Simulation summary

- monoclinic Ta2Te3 (C2/m): r²SCAN+rVV10 magnetization M 0.00 μB per atom
- hexagonal CaIn2P2 (P63/mmc): r²SCAN+rVV10 magnetization M 0.00 μB per atom
- Zr3Zn3N (Fd-3m): r2SCAN magnetization M 0.00 μB per atom
- monoclinic Ba2Ti6O11N2 (Cm): r2SCAN magnetization M 0.00 μB per atom
- hexagonal Hf5Si3 (P63/mcm): r2SCAN magnetization M 0.00 μB per atom
- TaW (Cmmm): r2SCAN magnetization M 0.00 μB per atom
- cubic Sc11Ir4 (Fm-3m): r2SCAN magnetization M 0.00 μB per atom
- hexagonal Mg5Ni9P7 (P-6): r2SCAN magnetization M 0.00 μB per atom
- orthorhombic AcCu2Al5 (Immm): r2SCAN magnetization M 0.00 μB per atom
- cubic VFeSb: r2SCAN magnetization M 0.00 μB per atom
- B2 RuGa (Pm-3m): r2SCAN magnetization M 0.00 μB per atom
- Sc4Cu2In5 (P2/m): r2SCAN magnetization M 0.00 μB per atom